Computed values

compound & space group & system & method & remark & conduction-band effective mass [m₀] \\
\hline
Al$_2$In$_2$SbAs$_3$ & #6 & - & r2SCAN & - & 0.09 \\
Zr$_4$HfO$_{10}$ & #166 & at 20 GPa & PBE & - & 0.78 \\
InSc$_4$YN$_6$ & #5 & - & PBE & - & 0.34 \\
GaBa$_3$PO$_7$ & #186 & - & PBE & - & 0.49 \\
Al$_2$GaInO$_6$ & #8 & -2% uniaxial strain along [100] & PBE & - & 0.27 \\
HfSi$_2$N$_4$ & #160 & on the lattice of GeSi2N4 & PBEsol & - & 0.44 \\
Sc2Se2Te & R3m & - & PBE+D2 & doubtful: the gap is so narrow that the bands may be inverted & 0.44 \\
rock-salt NaBr & - & at 3 GPa & rSCAN & - & 0.31 \\
NaInGeF6 & F-43m & - & PBE & doubtful & 1.19 \\
SnSi$_4$C$_5$ & #156 & - & GFN1-xTB (tight binding) & - & 0.75 \\
In2AlGaSSe3 & P3m1 & -1.6% uniaxial strain along [1-100] & LDA & - & 0.12 \\
AlScN$_2$ & #6 & - & PBE & - & 0.35 \\
SnMg$_2$SiN$_4$ & #82 & -3% biaxial strain in the (100) plane & LDA & - & 0.29 \\
PtZrS$_4$ & #10 & +1.5% uniaxial strain along [010] & LDA & - & 0.44 \\
NbTa$_3$N$_4$O$_4$ & #8 & -3% biaxial strain in the (100) plane & r2SCAN & doubtful & 0.68 \\
Sn$_3$HfO$_8$ & #111 & at 2 GPa & SCAN & - & 0.26 \\
AgNaClBr & #160 & - & PBEsol & - & 0.29 \\
GaInS$_2$ & #156 & - & LDA & - & 0.14 \\
Al$_2$BiLaO$_6$ & #123 & - & r2SCAN & doubtful & 0.44 \\
Na2PbO2 & C2/c & on the lattice of Ag2PbO2 & r2SCAN & - & 0.93 \\
ZrTi$_2$Ba$_3$O$_9$ & #65 & -1.6% biaxial strain in the (001) plane & PBE & - & 0.66 \\
Bi2VSbO8 & I-4 & - & LAK & - & 2.44 \\
Ge$_2$SSe & #11 & +1.2% biaxial strain in the (001) plane & LDA & - & 0.22 \\
Hf$_2$BiNaO$_6$ & #99 & - & PBEsol & - & 0.96 \\
VNaS$_3$ & #161 & - & PBEsol & doubtful: the gap is so narrow that the bands may be inverted & 0.82 \\
Cd2As2O7 & C2/m & on the lattice of Mg2As2O7 & PBEsol & - & 0.31 \\
Ga$_3$AlO$_6$ & #8 & - & PBEsol & - & 0.27 \\
SnSiO$_4$ & #5 & at 4.5 GPa & GLLB-SC & - & 0.65 \\
ZrTiSr$_2$O$_6$ & #87 & - & PBE & doubtful & 0.78 \\
Al$_2$Ga$_4$P$_3$Sb$_3$ & #115 & -2.4% uniaxial strain along [110] & GLLB-SC & - & 0.09 \\
ZnI$_2$ & #166 & on the lattice of NiI2 & rev-vdW-DF2 & - & 0.31 \\
Ga$_3$InO$_6$ & #8 & at 6 GPa & LDA & - & 0.22 \\